Computed values

With HSE06 on r²SCAN geometries, we obtain for an O atom (neighbours Ga at 1.80 Å (which has 3 O), Zn at 1.94 Å (4 O), Zn at 2.00 Å (5 O); 3.05 Å from the defect) at an O vacancy (charge +1; the missing O was bonded to 2 Ga and 1 Zn; nearest metals Ga at 1.4 Å, Ga at 1.7 Å, Zn at 2.6 Å, Zn at 3.1 Å and Zn at 3.2 Å) in amorphous Ga-Zn oxide (Ga:Zn = 1:5) (remark: a learned potential made the glass; the structure isn't a minimum in HSE06; this form is never the stable one in HSE06) a net s spin on the atom (in its PAW sphere) of 0.003 electrons and a net p spin on the atom (in its PAW sphere) of 0.064 electrons.

With rev-vdW-DF2, we obtain for CHCHC(C(C)(CH))CHCHC adsorbed on Ru(10-11) a shortest bond from adsorbate C to surface Ru of 2.04 Å, a longest C-C bond length within the adsorbate of 1.48 Å and a C-H bond length within the adsorbate of 1.15 Å.

Calculations on MgNi<sub>3</sub>B<sub>2</sub> (P6<sub>4</sub>22, no. 181) (r2SCAN-optimized geometry) with HSE06 yield a mean Fermi velocity of 4.07 ×10⁵ m/s.

With HSE06, we obtain for Ga-substituted wurtzite Al<sub>0.83</sub>Sc<sub>0.17</sub>N (50% cation-site substitution) (fully relaxed, single Ga<sub>24</sub>Al<sub>16</sub>Sc<sub>8</sub>N<sub>48</sub> SQS) (remark: the same calculation in r2SCAN+rVV10 missed its lab check) an electromechanical coupling kt² of 6.1 %.

With r²SCAN+rVV10, we obtain for an interfacial Ge dangling bond (Si₂Ge back-bonds) at SiO<sub>2</sub> on unstrained Si<sub>0.25</sub>Ge<sub>0.75</sub>(001) (0.9 Å into the Si0.25Ge0.75 from interface 1, total charge 0, reaction: Ge• + H2 → Ge-H + H) (remark: one path at one site in one model; the released atom ends up bonded, not free; the same calculation in HSE06 missed its lab check) an energy of the initial state relative to the neutral dangling bond alone and H2 in the gas of -0.10 eV, an energy of the transition state relative to the neutral dangling bond alone and H2 in the gas of 0.56 eV and a reaction energy from separated reactants to separated products of 1.35 eV.

Calculations on tetragonal Hf<sub>0.5</sub>Zr<sub>0.5</sub>O<sub>2</sub>:Si (P42/nmc, Si at 18.8% of cations) (fully relaxed, single Hf<sub>13</sub>Zr<sub>13</sub>Si<sub>6</sub>O<sub>64</sub> SQS) with PBEsol (remark: the same calculation in r2SCAN+rVV10 missed its lab check; the tetragonal cell is distorted, and is tetragonal only on average; the cell is held, and may deform if free) yield a mean static permittivity (at fixed strain) of 28.8, a lowest principal static permittivity (at fixed strain) of 21.5, a middle principal static permittivity (at fixed strain) of 27.2 and a highest principal static permittivity (at fixed strain) of 37.8.

With r2SCAN, we obtain for an O atom (bonded to 2 In, 1 Ga and 1 Zn; 2.71 Å from the defect) at an O vacancy holding one H (charge -1; as H on metal; the missing O was bonded to 1 In, 1 Ga and 2 Zn; nearest metals Zn at 1.9 Å, Zn at 2.1 Å, In at 2.7 Å, Ga at 2.7 Å and Zn at 3.1 Å) in InGaZnO<sub>4</sub> (amorphous) (remark: not checked against measurements; a learned potential made the glass; metals trap two of the electrons, and in HSE06 such forms are almost never as stable as charge +1; without the cell's charged background, about 0.2 eV higher per unit of positive charge; with the core hole its sign may differ) an initial-state O 1s binding-energy shift (relative to its element's mean in the defect-free film) of 0.05 eV and an initial-state O 1s binding-energy shift (relative to the same atom without the defect) of 0.09 eV.

With r²SCAN+rVV10, we obtain for a T-phase (P42/nmc) HfO<sub>2</sub> (101) film with 5 layers of metal ions and vacuum on both sides (lattice allowed to relax in the film plane, areas evaluated as cut, nothing adsorbed, axes of the 3.6 × 3.6 × 5.2 Å cell) (remark: not checked against measurements; the film left that phase as it relaxed, and what it became depends on the search) a mean bond length of O bound to 3 cations (at the surface) of 2.12 Å, a mean Bader charge of O bound to 3 cations (at the surface) of -1.32 e, a mean bond length of O bound to 4 cations (at the surface) of 2.16 Å and a mean Bader charge of O bound to 4 cations (at the surface) of -1.34 e.

Calculations on a surface Rh atom (bonded to 9 Rh, and to N of the adsorbate; 0.1 Å above the adsorbate-free surface's top heavy atom; one of 4 alike) beside the adsorbed product of the step N2H4 → NH2* + NH2* (N2H4 dissociates at its N-N bond) on clean Rh(111) (surface coverage 1.01 nm⁻²) with RPBE ΔSCF on r²SCAN+rVV10 geometries (remark: the product may have lower forms) yield a core-level Rh 3d5/2 binding energy (from the Fermi level, calibrated to one measured line) of 307.13 eV and a core-level Rh 3d5/2 binding-energy shift (relative to the substrate's own line) of -0.09 eV.

Calculations on the gas-phase dissociation In(tBu)3 → In(tBu)2 + tBu with B2GP-PLYP-D3(BJ)//ωB97X-D3(BJ) (remark: not checked against measurements) yield a bond dissociation energy at 0 K of 2.09 eV.

With ωB97X-D3(BJ), we obtain for gaseous SiF(NMe2)2⁺ (singlet, cation of: bis(dimethylamido)fluorosilicon) a Si-F distance of 1.561 Å, a Si-N distance (center to ligand) of 1.637 Å, a F-Si-N angle of 116 degrees and a N-Si-N angle of 129 degrees.

Calculations on Si incorporated on the Zn sublattice complexed with N incorporated on the O sublattice in wurtzite zinc monoxide (P6<sub>3</sub>mc, no. 186) (charge +1, atom: O with 1 Si at 1.69 Å and 3 Zn at 2.09 to 2.14 Å, 1.7 Å from the defect) with r2SCAN yield a Bader charge of O (ground state) of -1.48 e and a change in the Bader charge of O (from the perfect crystal) of -0.21 e.

With r²SCAN+rVV10, we obtain for a Pca2_1 Hf<sub>0.5</sub>Zr<sub>0.5</sub>O<sub>2</sub> (011) slab in vacuum (8 cation layers) (polar c axis, alternating Hf/Zr planes, 3 × (O → 2 F) per 37 Å² surface cell on each side) (remark: not checked against measurements) an effective coordination number in cation layer 1 (counted from the polarization's positive face) of 5.7, an effective coordination number in cation layer 2 (counted from the polarization's positive face) of 7.2, an effective coordination number in cation layer 3 (counted from the polarization's positive face) of 6.7, an effective coordination number in cation layer 4 (counted from the polarization's positive face) of 6.7, an effective coordination number in cation layer 5 (counted from the polarization's positive face) of 6.5 and an effective coordination number in cation layer 6 (counted from the polarization's positive face) of 6.5.

Calculations on Ni incorporated on the Si sublattice in 3C-carborundum (q = +2, without phonon-carrier scattering) with PBEsol (partly with r²SCAN force constants) + T-matrix and Boltzmann transport (remark: the same calculation in r2SCAN missed its lab check on dopants that give free carriers; the defect's scattering is probably a little low; may not be converged in the phonon mesh; from a small supercell, whose images affect the defect strongly) yield a threshold defect concentration (lowering the lattice thermal conductivity at 300 K by 10%) of 4.3e+18 cm⁻³ and a threshold defect concentration (lowering the lattice thermal conductivity at 300 K by 50%) of 8.3e+19 cm⁻³.

With r²SCAN-D4//ωB97X-D3(BJ), we obtain for the gas-phase dissociative ionization e⁻ + SnMe2(OH) → SnMe2 + OH⁺ + 2 e⁻ (remark: not checked against measurements) a thermochemical threshold energy at 0 K of 15.92 eV.

Calculations on 3-hexyne adsorbed on H-passivated Si(100)-2×1 with each dimer atom bonded to one H (1.18 nm² of surface per supercell) with transition-state theory on HSE06-D3(BJ)//r²SCAN+rVV10 (remark: not checked against measurements) yield a log10 of the rate constant of molecular desorption in s⁻¹ (150 °C) of 11.9 and a log10 of the rate constant of molecular desorption in s⁻¹ (250 °C) of 12.7.

With a collision-limit estimate on PBE0-D3(BJ), we obtain for the gas-phase reaction ZnMe → Zn + Me (remark: not checked against measurements) a log10 of an upper bound on the high-pressure rate constant in s⁻¹ (200 °C) of 7.1, a log10 of an upper bound on the high-pressure rate constant in s⁻¹ (300 °C) of 8.6 and a log10 of an upper bound on the high-pressure rate constant in s⁻¹ (400 °C) of 9.6.

With PBE0-D3(BJ)//ωB97X-D3(BJ), we obtain for the gas-phase electron-impact dissociative ionization HfF<sub>2</sub>Cl + e⁻ → F⁺ + HfFCl + 2e⁻ (remark: not checked against measurements) a thermochemical threshold energy at 0 K of 24.20 eV.

With rev-vdW-DF2, we obtain for the reaction MoH2(Cp)* → MoH(Cp)* + H* on Si-terminated tetragonal MoSi2(112) (remark: this method missed its lab check) an activation barrier from the adsorbed reactant of 0.02 eV.

With ωB97M-V/SMD//B3LYP-D4, we obtain for acid hydrolysis of the Si–Br bond in SiH<sub>3</sub>-Br by aqueous H<sub>3</sub>O⁺ (3 additional explicit H₂O, etchant at 1 mol L⁻¹, associative reaction path) (remark: this method missed its lab check; no saddle was found, so a constrained structure stands in for it; probably too high, as the hydronium must stay beside the bond) a Gibbs energy of the first transition state relative to the separated reactants (Si-O forms, 25 °C) of 54.4 kJ/mol.

Calculations on dicobalt hexacarbonyl tert-butylacetylene adsorbed on TiN(111), with a full layer of O in the places of the next N (intact molecule, surface coverage 0.68 nm^-2) with r²SCAN+rVV10 (remark: an idealized termination) yield a deformation energy of the surface of 0.01 eV, a deformation energy of the adsorbate of 0.02 eV, an interaction energy of the deformed adsorbate and surface of -0.83 eV and a nonlocal dispersion term of the adsorption energy of -0.72 eV.

Calculations on the gas-phase dissociative electron attachment e⁻ + GaMe2(vinyl) → GaMe(vinyl)⁻ + CH3 with CCSD(T)//ωB97X-D3(BJ) (remark: not checked against measurements) yield a thermochemical threshold energy at 0 K of 2.10 eV.

Calculations on In incorporated on the Ti sublattice in titanium trialuminide (TiAl<sub>3</sub>) (I4/mmm, no. 139) (chemical-potential range limited by precipitation of the pure elements or by vacancies forming spontaneously, without other compounds as competing phases) with PBEsol on r²SCAN geometries (remark: not checked against measurements) yield a solution energy (Ti-rich, In from bulk In) of 2.94 eV and a solution energy (Al-rich, In from bulk In) of 1.32 eV.

With RPBE, we obtain for the Σ5 (310)[001] symmetric tilt grain boundary in fcc Cu (loaded normal to the GB at 0 K, lateral dimensions fixed, 40-site bicrystal, minimum width 3.6 Å, GB spacing 12 Å, 450 eV cutoff, strain relative to the clean bicrystal length, tension positive) a normal stress (at 0% strain) of 0.6 GPa, a normal stress (at 3% strain) of 4.5 GPa, a normal stress (at 6% strain) of 7.5 GPa, a normal stress (at 9% strain) of 9.6 GPa, a normal stress (at 12% strain) of 11.4 GPa and a normal stress (at 15% strain) of 12.7 GPa.

Calculations on Ru incorporated on the Al sublattice in wurtzite aluminium nitride (chemical potentials referenced to the elemental phases) with rev-vdW-DF2 with HSE06 band edges (remark: not checked against measurements) yield a formation energy with Fermi level in mid gap of 6.73 eV and a most stable charge with Fermi level in mid gap of 1 e.

With a collision-limit estimate on ωB97M(2)//PBE0-D3(BJ), we obtain for the gas-phase reaction AlMe2(NHMe) → AlMe2 + NHMe (remark: not checked against measurements) a log10 of an upper bound on the high-pressure rate constant in s⁻¹ (200 °C) of -28.8, a log10 of an upper bound on the high-pressure rate constant in s⁻¹ (300 °C) of -20.5 and a log10 of an upper bound on the high-pressure rate constant in s⁻¹ (400 °C) of -14.7.

With RPBE, we obtain for O at the (11-21)[1-100] symmetric tilt grain boundary of hcp Ti (areal solute density 1/0.74 nm⁻²) (remark: the same calculation in r2SCAN missed its lab check) a segregation energy from an interstitial site in bulk Ti (negative if bound) (most stable site) of -0.08 eV.

With RPBE on rescaled r²SCAN geometries, we obtain for a freestanding nanowire (growth direction [110], diameter 0.6 nm) of titanium monoaluminide (TiAl) (P4/mmm, no. 123) (indices of the four-atom cell, 5 atoms per repeat, as Al3Ti2, 300 K, current along the wire) (remark: not checked against measurements) a ballistic conductance (Fermi level shifted by -0.2 eV) of 2.27 G₀, a ballistic conductance (Fermi level shifted by -0.1 eV) of 2.72 G₀, a ballistic conductance (Fermi level shifted by +0.1 eV) of 3.04 G₀ and a ballistic conductance (Fermi level shifted by +0.2 eV) of 2.92 G₀.

With PBEsol, we obtain for Pca2₁ HfO<sub>2</sub> with 6.25% Dy on cation sites, compensated by vacancies on 1.56% of O sites (fully relaxed, one Hf<sub>30</sub>Dy<sub>2</sub>O<sub>63</sub> SQS, uniform switching through the tetragonal P4_2/nmc structure) (remark: the same calculation in r2SCAN+rVV10 missed its lab check; the tetragonal structure is distorted; real films switch at far lower fields) an intrinsic coercive field from the path's steepest slope (forward) of 15.5 MV/cm and an intrinsic coercive field from the path's steepest slope (backward) of 11.9 MV/cm.

With PBE0-D3(BJ), we obtain for the gas-phase reaction GeBr4 + NH3 → GeBr3(NH2) + HBr a magnitude of the transition state's imaginary frequency of 90 cm-1, a N-H distance in the transition state (breaking bond) of 1.106 Å, a Ge-Br distance in the transition state (breaking bond) of 3.271 Å, a Br-H distance in the transition state (forming bond) of 1.922 Å and a Ge-N distance in the transition state (forming bond) of 1.934 Å.

With r²SCAN+rVV10, we obtain for Pca2₁ HfO<sub>2</sub> with 3.12% Ba on cation sites, compensated by vacancies on 1.56% of O sites ((111) film, -1% biaxial strain, Hf<sub>31</sub>BaO<sub>63</sub> SQS cell, homogeneous polarization switching with polar and spacer layers interchanged) (remark: not checked against measurements) an energy of the reversed state relative to the start, with the dopants left in place of 38.5 meV per formula unit, a spontaneous polarization (half the charge switched along c) of 51.1 μC/cm² and a spontaneous polarization (normal to the film) of 30.1 μC/cm².

Calculations on gaseous CrCp2 (name: bis(cyclopentadienyl)chromium) with ωB97M-V//ωB97X-D3(BJ) yield a vertical ionization energy of 5.48 eV and an adiabatic ionization energy of 5.43 eV.